DFT results

We ran r2SCAN+rVV10 on AsMe3 adsorbed on α-cristobalite SiO2(101) with 4.9 single silanols per nm² (molecularly adsorbed at 0.61 per nm²) and found that its minimum non-bonding separation of adsorbate As from surface H is 2.33 Å and its largest As-C bond length change upon adsorption is -0.013 Å.